Calculated properties

Q: What does r2SCANh give for rhombohedral thallium bismuth oxide TlBiO₃ (R3c)?
A: The high-frequency dielectric constant is 5.82, the frequency of the lowest Γ-point optical mode is 77 cm⁻¹ and the ω_max(Γ) with LO–TO splitting is 563 cm⁻¹.

Task: estimate the r2SCAN+rVV10 result for monoclinic Sr₃Si₂As₄ (C2/c).
Answer: bulk elastic modulus 48 GPa

Q: What does r2SCAN+rVV10 give for a (210)-oriented B3 calcium selenide surface?
A: The specific surface energy is 0.7 J m⁻².

Task: estimate the r2SCAN result for a (210)-oriented cubic intermetallic Nb₃AuZn surface (P2₁3).
Answer: workfunction 3.9 eV

Q: What does HSE06 give for NaZn(OH)3 (P42bc)?
A: The calculated minimum vertical gap between the valence and conduction bands is 5.33 eV.

Q: What does r2SCAN give for triclinic copper niobium oxide Cu₃Nb₂O₈ (P-1)?
A: The V/N is 12 Å³/atom.

Task: estimate the the Boltzmann equation for a metal (on r2SCAN's electron-phonon coupling, with PBEsol's spin-orbit correction) result for orthorhombic palladium tin selenide PdSnSe₂ (Pmn2₁).
Answer: electron MFP at 300 K (r²SCAN, incl. SOC correction if any) 8.9 nm, ρph(300 K) from r2SCAN with any SOC correction 47.11 μΩ cm, electrical resistivity of a square nanowire 8 nm wide at 300 K (r2SCAN, with any SOC correction) 37.3 μΩ cm, Drude scattering time τ at 300 K 19.55 fs, maximum-to-minimum directional resistivity ratio from r2SCAN with any spin-orbit coupling correction 6.08 and electrical resistivity due to phonon scattering at 300 K in the direction of highest conductivity (r²SCAN plus any spin-orbit coupling correction) 24.83 μΩ cm

Task: estimate the r2SCAN+rVV10 result for a (102)-oriented tetragonal sodium lanthanum selenide NaLaSe₄ surface (P4/nbm) (remark: may be polar).
Answer: specific surface energy 0.6 J m⁻²